Computed values

LDA run on ZnGeN2 (R3m), +1.6% biaxial strain in the (0001) plane, other dimensions held finished: lowest ω_opt(Γ) (< 0 if imaginary) = 124.1 1/cm
GGA-PBEsol run on Sr3Nb2O8 (R-3m) finished: lowest ω_opt(Γ) (< 0 if imaginary) = -106.7 1/cm